First-principles data

compound, case, method, remark, smallest of the three pseudocubic lattice parameters [Å], intermediate-length cell edge in the pseudocubic setting [Å], longest pseudocubic axis [Å]
"ZrO2 in the tetragonal P42/nmc structure with Ba replacing 6.25% of the cations, charge-balanced by vacancies on 3.12% of the O sites", "clamped to the polar phase's (001) plane at -2% biaxial strain, in its own lowest orientation, one quasi-random Zr30Ba2O62 cell", r²SCAN+rVV10, "not checked against measurements; the tetragonal cell is distorted, and is tetragonal only on average", 4.955, 5.209, 5.279